DFT results

HSE06 on r²SCAN+rVV10 geometries gives antipolar orthorhombic (Pbca) Hf0.5Zr0.5O2 with Tb on 6.25% of the cation sites and compensating vacancies on 1.56% of the O sites (stress-free, one quasi-random Hf15Zr15Tb2O63 cell) (remark: not checked against measurements; 4f levels left out) a highest occupied level relative to that of the polar Pca2_1 phase, aligned at the anions of -0.09 eV and a conduction-band offset relative to the polar Pca21 phase (anion-aligned) of 0.06 eV.
HSE06 on r²SCAN+rVV10 geometries predicts that tetragonal HfO2 in P42/nmc with Al at 12.5% and Si at 6.25% of the cation sites and O vacancies at 3.12% of the O sites for charge neutrality (stress-free, one quasi-random Hf26Al4Si2O62 cell) (remark: not checked against measurements; the tetragonal cell is distorted, and is tetragonal only on average) has a highest occupied level relative to that of the polar Pca2_1 phase, aligned at the anions of -0.01 eV and a conduction-band offset relative to the polar Pca21 phase (anion-aligned) of 0.38 eV.